Calculated properties

Compound; Space group; System; Theory; Remark; Result
Si; -; Ga_Si–Al_Si pair, net spin 0 μB at charge 0 and 1 μB at charge -1; HSE; "from an extrapolated curve; such barriers missed their lab check, and real ones can be far lower"; "classical e⁻ capture barrier (CCD curve crossing, q_initial = 0) 0.07 eV; classical barrier to hole trapping by the defect in charge state -1, from configuration-coordinate curves 0.19 eV"
monoclinic HfO2; P21/c; Mg on Hf's site next to a vacancy of O, on the O site with 4 Hf neighbours at a mean 2.20 Å, net spin 1 μB at charge -1 and 0 μB at charge -2, in a metastable form at charge -1; r²SCAN; such barriers missed their lab check, and real ones can be far lower; "classical e⁻ capture barrier (CCD curve crossing, q_initial = -1) 0.00 eV; Marcus electron-capture barrier, q = -1 0.00 eV"